DFT results

Formula  Case  Functional  Remark  Distance from Si to its nearest bonded Cl neighbour [Å]  Length of the longest silicon–chlorine bond [Å]  Distance from adsorbate Si to the bonded surface O atom [Å]  Vertical offset Δz from the highest non-H atom of the pre-adsorption surface [Å]
AlN(0001), with OH on three in four of the top Al atoms and H2O on the rest  Si atom (bonded to 4 Cl, and to O of the surface) of intact adsorbed SiCl4, coverage 1.00 per nm²  r²SCAN+rVV10  the slab has an unscreened polarization field; the surface is metastable, as it has a lower form; partly dissociated, with a bond stretched by over 18%; a bond of the surface opens  2.09  2.39  1.61  1.8